Simulation summary

r2SCAN+rVV10 gives the reaction Zr* + 4 F* + 4 HI(g) → Zr vacancy + ZrI4(g) + 4 HF(g) at a top Zr atom (originally bonded to 6 F; already out on the surface, 6.4 Å from its lattice site) on F-covered monoclinic ZrO₂(1̄11), 18.0 F atoms/nm² (1.33 nm² supercell with the surface rebuilt) (remark: this method missed its lab check on which materials etch; the surface has many rebuilt forms, and lower ones may exist; the surface is metastable, as it has a lower form) a net reaction energy per atom removed of 3.67 eV.